r²SCAN+rVV10 gives tBuOH adsorbed on bare monoclinic HfO2(-111) (0.76 intact molecules per nm²) (remark: at best metastable, as a reacted form is lower in r2SCAN+rVV10) a total Bader charge summed over the adsorbate atoms, net of nuclear charge of 0.00 e and a vacuum level shift upon adsorption of -0.62 eV.
r²SCAN+rVV10 gives SiHCl$_3$ on 1 ML CH$_3$-capped Si(111) (one CH$_3$ atop each top Si) (0.87 intact molecules per nm²) a total Bader charge summed over the adsorbate atoms, net of nuclear charge of 0.00 e and a vacuum level shift upon adsorption of -0.23 eV.
rev-vdW-DF2 gives a CH$_3$CHCHC surface species on ScSi(010) with Sc and Si in the topmost layer (axis lengths c < a < b) (remark: the program warned about an electronic state) a q$_{Bader}$(ads) of -1.93 e, a ΔΦ upon adsorption (1 adsorbate per 1.16 nm²) of 0.14 eV and a highest harmonic vibrational frequency of the adsorbate of 3010 1/cm.
r²SCAN+rVV10 gives CoCp2 adsorbed on bare Ti(0001) (coverage 0.84 per nm², intact) (remark: partly dissociated, with a bond stretched by over 18%; may include a change of the slab's magnetic state; the slab's magnetism is unchecked; the slab's magnetism is probably much exaggerated; some Bader basins are ill defined) a total Bader charge summed over the adsorbate atoms, net of nuclear charge of -3.38 e.
rev-vdW-DF2 predicts that the Ir(C$_2$H$_4$)$_2$ adsorbate on Ir(211) has a q$_{Bader}$(ads) of -0.01 e, a ΔΦ upon adsorption (1 adsorbate per 1.09 nm²) of -0.72 eV and a highest harmonic vibrational frequency of the adsorbate of 3096 1/cm.
rev-vdW-DF2 predicts that acac adsorbed on Co/Si-terminated CoSi2(110) (acac: acetylacetonate) has a q$_{Bader}$(ads) of -2.19 e, a ΔΦ upon adsorption (1 adsorbate per 1.21 nm²) of -0.50 eV and a highest harmonic vibrational frequency of the adsorbate of 3040 1/cm.
r²SCAN+rVV10 predicts that CoCp2 adsorbed on bare rutile SnO2(110) (0.78 intact molecules per nm²) (remark: a self-trapped state could be lower; the gap nearly closes, so it's sensitive to the cell and method) has a total Bader charge summed over the adsorbate atoms, net of nuclear charge of 0.87 e, a vacuum level shift upon adsorption of -3.21 eV and an adsorbate magnetic moment, Hirshfeld spin analysis, magnitude of 0.00 Bohr magnetons.
rev-vdW-DF2 gives CH on Ni-terminated δ-Ni$_2$Si(100), axes b < a < c a q$_{Bader}$(ads) of -1.05 e, a ΔΦ upon adsorption (1 adsorbate per 1.05 nm²) of -0.10 eV and a highest harmonic vibrational frequency of the adsorbate of 2979 1/cm.
r²SCAN+rVV10 predicts that Ti(OMe)4 adsorbed on amorphous Al2O3 with 7.2 OH per nm² (0.90 intact molecules per nm²) (remark: one small patch, and a learned potential made the glass; the surface is metastable, as it has a lower form) has a total Bader charge summed over the adsorbate atoms, net of nuclear charge of -0.01 e and a vacuum level shift upon adsorption of -0.60 eV.
r²SCAN+rVV10 predicts that tricarbonyl(1,3-cyclohexadiene)ruthenium adsorbed on bare W(110) (0.88 intact molecules per nm²) (remark: at best metastable, as a reacted form is lower in r2SCAN+rVV10) has a total Bader charge summed over the adsorbate atoms, net of nuclear charge of -3.24 e and a ΔΦ of -0.88 eV.
r²SCAN+rVV10 predicts that SiMe3(NHSiMe3) adsorbed on amorphous Si2N2O with 1.7 NH2, 3.4 OH and 3.4 NH per nm² (0.85 intact molecules per nm²) (remark: one small patch, and a learned potential made the glass; the surface is metastable, as it has a lower form) has a total Bader charge summed over the adsorbate atoms, net of nuclear charge of 0.03 e and a vacuum level shift upon adsorption of -0.08 eV.
r²SCAN+rVV10 gives ethyl alcohol adsorbed on an uncovered copper (111) surface (1.14 intact molecules per nm²) a total Bader charge summed over the adsorbate atoms, net of nuclear charge of 0.00 e and a ΔΦ of -1.06 eV.
r²SCAN+rVV10 gives C2H4 adsorbed on bare Ge(100), with buckled dimers (p(2×2)) (coverage 0.78 per nm², intact) a total Bader charge summed over the adsorbate atoms, net of nuclear charge of -0.54 e and a vacuum level shift upon adsorption of -0.28 eV.
r²SCAN+rVV10 predicts that H2S adsorbed on GaAs(100)-(2×2), ending in As-S pairs (0.78 intact molecules per nm²) has a total Bader charge summed over the adsorbate atoms, net of nuclear charge of 0.00 e and a vacuum level shift upon adsorption of -0.08 eV.
rev-vdW-DF2 predicts that H_ad on Cp/Ru(0001) with a Cp surface density of 1.3 nm⁻² (surface cell area 1.59 nm²) has a q$_{Bader}$(ads) of -0.27 e, a Δφ on adsorption of -0.01 eV and a highest harmonic vibrational frequency of the adsorbate of 1095 1/cm.
rev-vdW-DF2 gives H adatom on Mo(110) already carrying 14.3 Si atoms/nm² (surface cell area 1.12 nm²) a q$_{Bader}$(ads) of -0.60 e, a Δφ on adsorption of -0.11 eV and a highest harmonic vibrational frequency of the adsorbate of 2053 1/cm.
r²SCAN+rVV10 predicts that NH3 adsorbed on bare monoclinic ZrO2(001) (coverage 0.93 per nm², intact) (remark: the surface is metastable, as it has a lower form) has a total Bader charge summed over the adsorbate atoms, net of nuclear charge of 0.07 e and a vacuum level shift upon adsorption of -0.70 eV.
r²SCAN+rVV10 predicts that atomic H adsorbed on bare tetragonal SrTiO3(001), TiO2-ended (coverage 0.83 per nm²) (remark: a self-trapped state could be lower; the gap nearly closes, so it's sensitive to the cell and method; the real surface's reconstruction is left out) has a total Bader charge summed over the adsorbate atoms, net of nuclear charge of 0.59 e, a vacuum level shift upon adsorption of -0.20 eV and an adsorbate magnetic moment, Hirshfeld spin analysis, magnitude of 0.00 Bohr magnetons.
r²SCAN+rVV10 predicts that atomic N on the GaN(0001) surface with its top Ga atoms 75% NH$_2$-capped and 25% NH$_3$-capped (coverage of 0.95 nm⁻²) (remark: the slab has an unscreened polarization field; at best metastable, as a reacted form is lower in r2SCAN+rVV10) has a total Bader charge summed over the adsorbate atoms, net of nuclear charge of -0.02 e, a vacuum level shift upon adsorption of 0.03 eV and an adsorbate magnetic moment, Hirshfeld spin analysis, magnitude of 2.90 Bohr magnetons.
rev-vdW-DF2 gives CHCO on O/Rh(111) at an O precoverage of 6.0 atoms/nm² (surface cell area 1.01 nm²) a q$_{Bader}$(ads) of -0.20 e, a Δφ on adsorption of 0.02 eV and a highest harmonic vibrational frequency of the adsorbate of 2984 1/cm.
r²SCAN+rVV10 gives SiMe3(NHSiMe3) adsorbed on α-quartz SiO2(0001) with 9.7 geminal silanols per nm² (0.70 intact molecules per nm²) a total Bader charge summed over the adsorbate atoms, net of nuclear charge of 0.09 e and a vacuum level shift upon adsorption of -0.53 eV.
r²SCAN+rVV10 gives H2O adsorbed on bare TiN(111), ending in Ti (coverage 1.08 per nm², intact) (remark: the slab's magnetism is unchecked; the slab's magnetism is probably much exaggerated; at best metastable, as a reacted form is lower in r2SCAN+rVV10) a total Bader charge summed over the adsorbate atoms, net of nuclear charge of -0.08 e, a ΔΦ of -0.49 eV and an adsorbate magnetic moment, Hirshfeld spin analysis, magnitude of 0.12 Bohr magnetons.
rev-vdW-DF2 predicts that atomic oxygen adsorbed on NiSi(111) exposing both Ni and Si atoms has a q$_{Bader}$(ads) of -1.60 e, a ΔΦ upon adsorption (1 adsorbate per 1.16 nm²) of 0.10 eV and a highest harmonic vibrational frequency of the adsorbate of 568 1/cm.
r²SCAN+rVV10 predicts that AlEt3 adsorbed on hydroxylated anatase TiO2(001), with 4.7 terminal OH per nm² (0.78 intact molecules per nm²) (remark: the real surface's reconstruction is left out) has a total Bader charge summed over the adsorbate atoms, net of nuclear charge of 0.06 e and a vacuum level shift upon adsorption of 0.22 eV.
r²SCAN+rVV10 predicts that Me3Al on the unpassivated TaC(100) surface (0.78 intact molecules per nm²) has a total Bader charge summed over the adsorbate atoms, net of nuclear charge of 0.10 e and a ΔΦ of -0.06 eV.
r²SCAN+rVV10 predicts that SiH3(NEt2) adsorbed on bare C54-TiSi2(001) (0.64 intact molecules per nm²) (remark: the thin slab distorts; the surface is metastable, as it has a lower form; a bond of the surface opens) has a total Bader charge summed over the adsorbate atoms, net of nuclear charge of -0.56 e and a ΔΦ of -0.07 eV.
rev-vdW-DF2 gives the HCO adsorbate on the Al/Sc-terminated Al$_3$Sc(111) facet a q$_{Bader}$(ads) of -1.75 e, a ΔΦ upon adsorption (1 adsorbate per 1.16 nm²) of -0.02 eV and a highest harmonic vibrational frequency of the adsorbate of 2985 1/cm.
rev-vdW-DF2 gives Cp adsorbed on Si-terminated NiSi2(111) a q$_{Bader}$(ads) of -0.53 e, a ΔΦ upon adsorption (1 adsorbate per 1.15 nm²) of -0.22 eV and a highest harmonic vibrational frequency of the adsorbate of 3132 1/cm.
r²SCAN+rVV10 predicts that the TiCl$_4$ molecule adsorbed on the bare (001) facet of W$_2$N in the tetragonal β-Mo$_2$N structure (0.68 intact molecules per nm²) (remark: the surface is metastable, as it has a lower form) has a total Bader charge summed over the adsorbate atoms, net of nuclear charge of -1.01 e and a ΔΦ of 0.19 eV.
rev-vdW-DF2 predicts that CH$_2$C on Si-terminated hexagonal MoSi$_2$(10$\bar{1}$1) has a q$_{Bader}$(ads) of -1.51 e, a ΔΦ upon adsorption (1 adsorbate per 1.07 nm²) of -0.27 eV and a highest harmonic vibrational frequency of the adsorbate of 3083 1/cm.
rev-vdW-DF2 predicts that the CH$_2$CCCHCHCH adsorbate on the Al/Ir-terminated IrAl(110) facet has a q$_{Bader}$(ads) of -1.11 e, a ΔΦ upon adsorption (1 adsorbate per 1.02 nm²) of -0.76 eV and a highest harmonic vibrational frequency of the adsorbate of 3095 1/cm.
r²SCAN+rVV10 gives atomic N adsorbed on hydroxylated wurtzite ZnO(0001), with 5.6 bridging OH per nm² (coverage of 0.92 nm⁻²) (remark: the slab has an unscreened polarization field; a bond of the surface opens) a total Bader charge summed over the adsorbate atoms, net of nuclear charge of -0.45 e, a vacuum level shift upon adsorption of 0.75 eV and an adsorbate magnetic moment, Hirshfeld spin analysis, magnitude of 0.69 Bohr magnetons.